Calculated properties

compound	symmetry	theory	remark	formation energy [eV per atom]
In3AlP2As2	R3m	DFT-LDA	doubtful: it includes the strain energy of another functional's geometry	-0.3
Ag<sub>5</sub>Sc	P4/mmm	vdW-DF2	-	-0.1
GaCo<sub>2</sub>Sc<sub>3</sub>	P4/mmm	HSE06 hybrid DFT	-	-0.6
Nb4V3Mo2	P-3m1	PET-OMAD-S (machine-learned potential)	-	0.0
YMnAl2	Cmcm	PET-OMat-S (machine-learned potential)	-	-0.3
V<sub>4</sub>WTa<sub>3</sub>Ge<sub>4</sub>	I4mm	r2SCAN meta-GGA	-	-0.3
InBaGe	P3m1	RPA@r²SCAN	-	-0.5
GaZr<sub>4</sub>N<sub>3</sub>	Pm-3m	DFT-LDA	-	-1.3